Computed values

Q: What does r2SCAN give for P on C's site next to interstitial C in 4H-SiC in P63mc (4H polytype, charge +1, on the C site with 4 Si at 1.89 Å)?
A: The Bader charge of Si (one atom 3.2 Å from the defect's centre) is 2.73 e, the Bader charge of Si (one atom 3.4 Å from the defect's centre) is 2.75 e, the Bader charge of C (one atom 3.5 Å from the defect's centre) is -2.70 e, the Bader charge of Si (one atom 3.6 Å from the defect's centre) is 2.75 e, the Bader charge of C (one atom 3.9 Å from the defect's centre) is -2.70 e and the Bader charge of C (one atom 4.0 Å from the defect's centre) is -2.73 e.

Q: What does r2SCAN on r2SCAN+rVV10 geometries give for a Si atom (in C3H9Si; bonded to 3 C, and to O of the surface) of reacted SiMe3Cl (split into C3H9Si (on O) and Cl (on Hf)) on monoclinic HfO<sub>2</sub>(001) after fluorination, with 7.6 F atoms/nm² in bridge sites (areal coverage of 0.95 per square nanometer) (remark: one of several forms of this termination; the surface is metastable, as it has a lower form; other products may be lower)?
A: The Bader charge of Si (ground state) is 2.88 e, the Bader charge of Si (with the core hole, counting its charge) is 2.09 e and the adsorbate's gain of Bader electrons with the core hole (which overstates the charge transfer) is 0.25.

Task: estimate the r2SCAN on r2SCAN+rVV10 geometries result for a surface Si atom (bonded to O and 2 Si, and to O of the adsorbate; 1.4 Å below the adsorbate-free surface's top heavy atom) beside reacted MeSO3H (split into CH4O2S (with no bond to the surface) and O (on Si)) on (2×1)-reconstructed Si(100) surface with one Si–OH and one Si–H per dimer, all Si–OH on the same side of the row (areal coverage of 0.85 per square nanometer) (remark: other products may be lower).
Answer: Bader charge of Si (ground state) 1.71 e and Bader charge of Si (with the core hole, counting its charge) 0.90 e

Q: What does r2SCAN on r2SCAN+rVV10 geometries give for a surface Si atom (bonded to F and 3 O; 1.4 Å below the surface's top heavy atom; one of 4 alike) of fluorine-terminated (101) surface of α-cristobalite SiO<sub>2</sub> with 4.9 F atoms/nm²?
A: The Bader charge of Si (ground state) is 3.24 e and the Bader charge of Si (with the core hole, counting its charge) is 3.55 e.